{"formula": "reaction Si3H8* → SiH3SiH2* + SiH3* on Si-terminated C54-TiSi2(111) precovered with 3.7 N(CH3)2 per nm²", "case": "periodic surface cell of 1.36 square nanometres", "xc": "harmonic transition-state theory on r²SCAN+rVV10//rev-vdW-DF2", "remark": "the same calculation in rev-vdW-DF2 missed its lab check on clean surfaces' barriers; the layer rearranges into a higher form than its reference, and a lower one may exist; a lower path, on which other bonds change too, may exist", "log10 of the reverse rate constant in s⁻¹ at 300 °C, per site at unit coverages": -0.9}
{"formula": "*Mo(NH)F + *H → *Mo(NH) + *HF over Mo/N-terminated β-phase Mo2N(001)", "xc": "harmonic transition-state theory on rev-vdW-DF2", "remark": "this method missed its lab check on barriers; the program warned about an electronic state", "log10 of the reverse rate constant in s⁻¹ at 300 °C, per site at unit coverages": 11.0}
{"formula": "SiH2Cl2* dissociating to SiHCl2* + H* on Co/Si-terminated CoSi(100) at 0.6 iPr-dad/nm²", "case": "1.56 nm² cell, iPr-dad: 1,4-diisopropyl-1,4-diazabutadiene", "xc": "harmonic transition-state theory on rev-vdW-DF2", "remark": "this method missed its lab check on clean surfaces' barriers", "log10 of the reverse rate constant in s⁻¹ at 300 °C, per site at unit coverages": 9.4, "log10 of the reactive sticking coefficient at 300 °C, neglecting site blocking by the layer": 0.0}
{"formula": "reaction Ta((CH3)3CN)(N(CH3)2)* → Ta(N(CH3)2)* + (CH3)3CN* on Al-terminated Al3Ta(110) precovered with 17.2 Al per nm²", "case": "periodic surface cell of 1.4 square nanometres", "xc": "harmonic transition-state theory on optB88-vdW//rev-vdW-DF2", "remark": "the same calculation in rev-vdW-DF2 missed its lab check on clean surfaces' barriers; the surface itself rearranges; an adsorbed state may be short-lived; the barrier may be too high, as the path starts above the reactants' lowest state; the saddle has no imaginary mode on a rigid slab; a lower path, on which other bonds change too, may exist", "log10 of the reverse rate constant in s⁻¹ at 300 °C, per site at unit coverages": 2.3}